Simulation summary

InMoTa2 (space group Fm-3m) | PBE (remark: without LO-TO splitting) | highest optical phonon frequency at Γ: 189 cm-1
GaCuMg4O6 (space group P2/m) | PBEsol (remark: without LO-TO splitting) | highest optical phonon frequency at Γ: 630 cm-1